First-principles data

Ca2NiWO6 [P21/c] | HSE | ε_∞: 4.40 | RI: 2.10 | birefringence: 0.022 | sub-bandgap reflectance: 0.125 | electronic part of the polarisability (α_el): 14.6 Å³ per formula unit
Ba3GeO5 [P-43m] | r²SCAN | low-frequency dielectric constant: 15.9
olivine-type Cl4Na2Zn, at 300 K | r²SCAN | median phonon MFP for thermal transport: 14 nm | median v_g (heat carriers): 1.7 km s⁻¹ | median lifetime of heat-carrying phonons: 7.1 ps
hexagonal Li3Sb [P63/mmc] | r²SCAN | ν of the strongest IR band: 216 cm-1 | infrared intensity I_IR of the strongest IR-active phonon: 584 km/mol | total intensity of the IR-active modes: 1163 km/mol | highest LO frequency of the IR-active modes: 410 cm-1
Cl5O4Re2 [P1] | r2SCAN+rVV10 | ω_max: 1070 cm-1 | highest long-wavelength LO phonon frequency ω_LO: 1070 cm-1 | first moment of the normalized phonon density of states: 290 cm-1 | Debye temperature from the mean phonon frequency: 556 K | maximum phonon gap: 467 cm-1 | zero-point energy correction: 53.9 meV/atom
Ba2TiO3(TeO3) [R3] | r²SCAN | Ba phonon band center: 93 cm-1 | Ti phonon band center: 327 cm-1 | Te phonon band center: 187 cm-1 | O phonon band center: 338 cm-1
SnTe4Y4 [C2/m], electrons in the conduction band | HSE06 + spin-orbit coupling | thermoelectric power at 300 K and a carrier density of 1e+18 cm⁻³: -38 μV K⁻¹ | thermoelectric power at 300 K and a carrier density of 1e+19 cm⁻³: -39 μV K⁻¹ | thermoelectric power at 300 K and a carrier density of 1e+20 cm⁻³: -43 μV K⁻¹ | thermoelectric power at 300 K and a carrier density of 1e+21 cm⁻³: -23 μV K⁻¹
AlInSb2 [R3m] | r2SCAN+rVV10 | vibrational contribution to the free energy at 50 K: 28 meV/atom | vibrational contribution to the free energy at 100 K: 22 meV/atom | vibrational contribution to the free energy at 200 K: -1 meV/atom | vibrational contribution to the free energy at 298 K: -35 meV/atom | vibrational contribution to the free energy at 600 K: -184 meV/atom | vibrational contribution to the free energy at 1000 K: -439 meV/atom
Cr2N [P-31m], at 300 K | r²SCAN | median phonon MFP for thermal transport: 66 nm | median v_g (heat carriers): 3.8 km s⁻¹ | median lifetime of heat-carrying phonons: 18 ps
As4Ga2MgSn [I-42m], electrons in the conduction band | r2SCAN + spin-orbit coupling | thermoelectric power at 900 K and a carrier density of 1e+18 cm⁻³: -347 μV K⁻¹ | thermoelectric power at 900 K and a carrier density of 1e+19 cm⁻³: -201 μV K⁻¹ | thermoelectric power at 900 K and a carrier density of 1e+20 cm⁻³: -136 μV K⁻¹
CsHO8P2Zn2 [Cmce], electrons in the conduction band | r2SCAN + spin-orbit coupling | thermoelectric power at 300 K and a carrier density of 1e+18 cm⁻³: -408 μV K⁻¹ | thermoelectric power at 300 K and a carrier density of 1e+19 cm⁻³: -217 μV K⁻¹ | thermoelectric power at 300 K and a carrier density of 1e+20 cm⁻³: -71 μV K⁻¹
ZnP3O9 [Cc] | r²SCAN (remark: may be too low, without LO-TO splitting) | ω_max: 1178 cm-1
CdSeO4·H2O [P21/c], hole transport | HSE06 + spin-orbit coupling | maximum power factor divided by relaxation time at 300 K: 5.7 ×10¹⁰ W/(m K² s) | maximum power factor divided by relaxation time at 600 K: 8.4 ×10¹⁰ W/(m K² s) | maximum power factor divided by relaxation time at 900 K: 9.4 ×10¹⁰ W/(m K² s)
Zn2TeS [Cm], electrons | r2SCAN + spin-orbit coupling | maximum power factor divided by relaxation time at 300 K: 1.6 ×10¹⁰ W/(m K² s) | maximum power factor divided by relaxation time at 600 K: 6.3 ×10¹⁰ W/(m K² s) | maximum power factor divided by relaxation time at 900 K: 15 ×10¹⁰ W/(m K² s)
Ag2CdSiTe4 [I-42m], at 300 K | r2SCAN+rVV10 | κ_lat (a axis): 0.83 W/mK | κ_ph ∥ b: 0.83 W/mK | κ_lat (c axis): 0.63 W/mK
As3CuSn2 [Cc], at 600 K | r2SCAN+rVV10 (remark: metallic, and in good metals electrons carry most of the heat; the lattice part leaves out scattering by electrons, so may be too high) | κ_L: 5.3 W/mK | lattice contribution to thermal conductivity in the isotopically pure limit: 5.4 W/mK | lattice thermal conductivity κ_L for 100 nm grains: 3.0 W/mK | phononic thermal diffusivity: 3.3 mm²/s | constant-volume heat capacity: 1.62 MJ/(m³ K) | anharmonic linewidth/frequency (heat-capacity-weighted, %): 2.8